The (010) surface of Mg2CdSe3 [Cc] was studied in r2SCAN meta-GGA, where its semilocal electron affinity equals 4.03 eV and its semilocal ionisation energy equals 6.48 eV.